DFT results

GGA-PBE gives LiCr2MoO6 in No. 1 a density of 5.04 g cm⁻³, a ΔE vs. competing phases of 118 meV per atom and a cohesive energy of 5.42 eV atom⁻¹.
r²SCAN+U gives NaAgFeF6 in C2 (remark: the magnetic order is undecided) a largest atomic magnetic moment of 4.02 μ_B, a Js of 0.00 T and an energetic preference for ferromagnetism over the lowest-lying alternative ordering of -0.4 meV per magnetic atom.
As measured, InF3 (R-3c) has a formation enthalpy of -1189 kJ/mol. r²SCAN+rVV10 gives InF3 in No. 167 (NSP calculation) a formation energy from the elements of -2.83 eV atom⁻¹.
r2SCAN meta-GGA gives LuZr5Ga4 in No. 83 a net magnetization of 0.08 μB/atom.
r2SCAN meta-GGA gives KLaW2O8 in No. 82 a formation energy from the elements of -2.76 eV atom⁻¹.
r²SCANh predicts that Li2S2 in I4/mcm has a net magnetization of 0.00 μB/atom.
r²SCAN+U gives Sr2CrMoO6 in No. 12 a formation energy from the elements of -2.73 eV atom⁻¹.
HSE06 hybrid DFT gives NaPd2AlO6 in No. 162 a K_HSE06 of 68 GPa, an elastic shear modulus μ at the HSE06 level of 33 GPa and a Young's modulus calculated with HSE06 of 86 GPa.